Task: estimate the PBEsol result for RhK<sub>3</sub>As (P4/nmm, tetragonal).
Answer: E<sub>form</sub> -0.29 eV atom⁻¹

Task: estimate the r2SCAN+rVV10, averaged at 300 K result for Mg<sub>2</sub>CuI<sub>2</sub>Br<sub>3</sub> (P2<sub>1</sub>/m, monoclinic).
Answer: ⟨m<sub>h</sub>*⟩ 1.14 m₀